harmonic transition-state theory on optB88-vdW//rev-vdW-DF2 gives dissociation of adsorbed CH2NH2 into CHNH2* and H* on Al-terminated Ni2Al3(10-11) (remark: the same calculation in rev-vdW-DF2 missed its lab check on barriers) a log10 k_f(200 °C) in s⁻¹ of -1.5, a log10 k_f(300 °C) in s⁻¹ of 1.3, a log10 k_f(400 °C) in s⁻¹ of 3.2 and a log₁₀(k_−1/s⁻¹), reverse step, per site with θ = 1 for each reacting adsorbate, T = 300 °C of 2.9. r²SCAN ΔSCF predicts that the (Ga_{As} + Be_{Ga}) complex in zinc-blende GaAs (charge -1, atom: Ga with 3 Ga at 2.38 Å, part of the defect) (remark: such values missed their lab check, which had only other elements; one k-point can split like atoms by about 0.3 eV; less sure, as charge may have moved towards the hole) has a Ga 2p binding energy shift with respect to the pristine bulk of -1.04 eV and a ΔE_B(Ga 2p) due to final-state effects (vs. the pristine host) of -0.24 eV. rev-vdW-DF2 predicts that the band of the antisymmetric Mo-O stretch of O bonded to three Mo (the higher in wavenumber of 2 such; one mode per cell) at the reacting site after the step OH* → O* + H* (earlier: OH is adsorbed alone) on bare Mo(110) surface (A_cell = 1.1 nm²) (remark: not checked against measurements; the product may have lower forms) has an integrated IR absorption intensity per cell, polarised along the surface normal of 0.0 km/mol. r²SCAN+rVV10 predicts that a Si dangling bond (backed by three Si) near the interface of HfO2 on Si(001) (0.7 Å into the Si from interface 2, the lower (001) face of Si against HfO2, total charge 0, reaction: Si• + H2S → Si-SH + H) (remark: one path at one site in one model; a route with other bond changes is lower; the released atom ends up bonded, not free; not checked against measurements) has an apparent reaction barrier measured from the isolated neutral dangling bond and gaseous H2S of 0.01 eV. r²SCAN+rVV10 predicts that the reaction O-AlMe(OiPr)* + NH3 → O-AlMe(NH2)* + iPrOH (co-reactant's ligand exchange; following O-H* + AlMe2(OiPr) → O-AlMe(OiPr)* + CH4; the grafted Al is bonded to one O and one OH of the surface) on α-cristobalite SiO2(101) slab with 4.9 single Si–OH groups per square nanometer of surface (lateral cell size 1.63 nm²) has a zero-point vibrational energy (ZPVE) correction to the barrier from the adsorbed state of -0.10 eV and a ΔE_ZPE of the TS, referenced to infinitely separated reactants of -0.01 eV. r2SCAN gives an O atom (of a hydroxyl; neighbours Ga at 1.91 Å (which has 4 O), Ga at 2.27 Å (6 O), In at 2.59 Å (6 O); H at 0.994 Å; 0.99 Å from the defect) at an O vacancy holding two H (charge +2; as one H on metal and a hydroxyl; the missing O was bonded to 2 In and 1 Ga; nearest metals Ga at 1.9 Å, In at 2.3 Å, In at 2.4 Å, In at 3.4 Å and Ga at 3.5 Å) in indium gallium oxide (amorphous, 1 In per 2 Ga) (remark: not checked against measurements; a learned potential made the glass; includes a lasting rearrangement of the glass; without the cell's charged background, about 0.2 eV higher per unit of positive charge; with the core hole its sign may differ) an O 1s BE shift (initial state only) vs. mean O BE of the defect-free film of 0.58 eV and an initial-state O 1s core-level binding energy shift relative to the same atom in the defect-free structure of 0.65 eV. r²SCAN+rVV10 predicts that vacancy-compensated Be-doped HfO2 in the antipolar Pbca structure, 3.12% Be on cation sites, 1.56% V_O on O sites (polar-phase (001) in-plane lattice, ε_∥ = 0%, this phase in its lowest-energy epitaxial orientation, single quasirandom Hf31BeO63 supercell) has an ECN of Be of 3.0, a mean bond distance of Be to its bonded neighbours of 1.576 angstrom, an ECN of Hf of 6.7, a mean bond distance of Hf to its bonded neighbours of 2.130 angstrom, an ECN of O of 3.3 and a mean bond distance of O to its bonded neighbours of 2.104 angstrom. r2SCAN gives a free-standing 1.19 nm thick (101) film of MoSi2 [I4/mmm] (12-atomic-layer slab, both surfaces Si-terminated, unrelaxed spacing of 0.99 Å to the subsurface Mo layer, ordered O adlayer (7.4 atoms/nm²) on the top surface, T = 300 K, transport along [1-1-1]) (remark: not checked against measurements) a ballistic conductance divided by width (G_b/W) of 5.39 G₀/nm, a G_ballistic/A of 0.352 ×10¹⁵ S/m², a specific ballistic conductance (G/A) divided by its bulk value of 2.61, a σ/σ_bulk in the constant relaxation time approximation with τ = τ_bulk of 1.01 and a G_bal/G_bal,clean along the same crystal direction of 0.865. RPBE on rescaled rev-vdW-DF2 geometries gives migration of atomic hydrogen into the Rh(211) stepped surface (1.4 H atoms/nm², from the lowest-energy site within 2.15 Å below the surface to the lowest-energy site at a depth of 2.15–4.3 Å) (remark: the same calculation in rev-vdW-DF2 missed its lab check) an energy barrier for the entire pathway, neglecting zero-point vibrational energy of 0.51 eV. LC-ωPBE-D3(BJ)/SMD//B3LYP-D4 predicts that the aqueous cleavage of the Zr-N bond of Zr(OH)3-NHZr(OH)3 (a cluster model of the oxidised surface of a nitride of Zr) by HF2⁻ (3 further explicit waters, etchant at 1 mol/L, a path on which the metal first binds the new group) (remark: this method missed its lab check; includes the metal's uptake of water; the metal may hold too few waters; forms with a further bridge, which can be much lower, were left out) has a Gibbs free energy change from the separated reactants to the product complex at 25 °C of -273.0 kJ/mol. optB88-vdW on rev-vdW-DF2 geometries gives an ordered monolayer of the phosphonic acid C7H9O3P (R-PO(OH)2 → RPO3H* + ½ H2, R = benzyl) on pristine Ir(111) (grafting density 3.93 molecules/nm², 2 per simulation cell) (remark: not checked against measurements; noisy by about 0.05 eV) a work function Φ of the uncoated substrate of 5.77 eV. HSE06 predicts that H_i in the interface region of Al2O3 on In-terminated InP(001) (0.3 Å into the InP from interface 2, the lower cation-terminated (001) face of InP against Al2O3, bonded to 1 O at charge +1, bonded to 1 O at charge -1) (remark: one site in one model; one charge is only metastable; includes a wider rearrangement of the stack; the H stays a proton, with its electrons on the stack's own atoms; this method missed its lab check) has a +1/0 CTL relative to the InP VBM of 1.60 eV, an energy from the +1/0 defect transition level up to the InP CBM of -0.28 eV, a thermodynamic charge-state transition energy (+1/0) measured from the valence band top of amorphous Al2O3 of 2.91 eV and a CTL (+1/0) depth below the a-Al2O3 CBM of 2.53 eV.